Compound & Symmetry & Functional & Remark & Electron effective mass [m0] \\
\hline
Lu₂BrClI₄ & Pm & r2SCAN+D3(BJ) & - & 0.84 \\
Au₄H₄Se₃S & Cm & rev-vdW-DF2 & - & 0.41 \\
LiCd2InSe4 & I-42m & DFT-r2SCAN & - & 0.17 \\
MgPb4Te4Se & C2/m & DFT-PBEsol & - & 0.18 \\
CaMg₅Se₆ (calcium magnesium selenide) & C2/m & r2SCAN+rVV10 & - & 0.36 \\
Al5P4As & R3m & TASK & - & 0.32 \\
YSc₂In₃N₆ (yttrium scandium indium nitride) & P3̄m1 & DFT-PBEsol & - & 0.35 \\
Cd2HgSSe2 & P3m1 & HLE17 & - & 0.10 \\
Rb2Cd2F4BrCl & I4mm & DFT-r2SCAN & - & 0.44 \\
AlPS2Se2 & C2 & N12 & - & 0.82 \\
Ba₂Sr₂AsSbCl₂ & P2/m & r2SCAN+D3(BJ)-ATM & - & 0.43 \\
Ti₂N₂O & I4/mmm & rSCAN & doubtful & 0.31 \\
Be₂Hg₂Zn₃Te₇ (beryllium mercury zinc telluride) & R3m & r2SCAN+rVV10 & - & 0.10 \\
Pb₅SSe₃Te & R3m & DFT-PBEsol & doubtful: the gap is so narrow that the bands may be inverted & 0.11 \\
Mg₂Cd₅Te₇ (magnesium cadmium telluride) & R3m & SCAN+rVV10 & - & 0.10 \\
YAgTeSe & Cmm2 & PBEsol+SOC & - & 0.30 \\
AlGaV2O8 & C2/m & MS-B86bl & doubtful & 4.22 \\
Ta2AsPO10 & P-4m2 & MN15-L & - & 0.85 \\
half-Heusler HfPtGe & F-43m & DFT (LDA) & - & 1.00 \\
Ca₄Nb₂S₉ (calcium niobium sulfide) & P6₃/m & DFT-r2SCAN & - & 0.84 \\
Cd₆S₅Se & P3m1 & DFT-HSE06 & - & 0.16 \\
In5P2As3 & Imm2 & DFT-r2SCAN & - & 0.03 \\
Zr₄Pt₄PbGeSn₂ & Cm & DFT-r2SCAN & doubtful & 0.89 \\
Au₃VTe₄ (gold vanadium telluride) & P4̄3m & DFT-PBEsol & doubtful & 1.34 \\
Y₂ScGaN₄ (yttrium scandium gallium nitride) & Pmmm & WC & - & 0.18 \\
MgAgGaSe3 & Cm & DFT-PBEsol & doubtful: the gap is so narrow that the bands may be inverted & 0.08 \\
Lu₂AlGaN₄ (lutetium aluminum gallium nitride) & C2/m & mTASK & doubtful & 0.35 \\
KNaPbHgCl₆ & R3 & DFT-HSE06 & - & 0.62 \\
Sr₄MgSe₅ (strontium magnesium selenide) & R3̄m & DFT-HSE06 & - & 0.41 \\
Hg₂Mg₃ZnS₄Se₂ & Pm & DFT-PBEsol & - & 0.10 \\
Rb₄HgSb₂ (rubidium mercury antimonide) & R3̄m & AK13 & doubtful & 2.99 \\
AgCd2AlSe4 & I-42m & vdW-DF-cx & - & 0.09 \\